{"compound": "Cd2GaTaP4", "space_group": "#25", "system": "Ge(P) (next to 2 Cd and 2 Ta), 1 in 16", "method": "r2SCAN+rVV10", "substitution energy [eV]": 1.91}
{"compound": "NbWSSe3", "space_group": "#25", "system": "Ta(Nb) (next to 4 S and 2 Se), 1 in 4", "method": "DFT (LDA)", "remark": "doubtful: it includes the strain energy of another functional's geometry", "substitution energy [eV]": 0.10}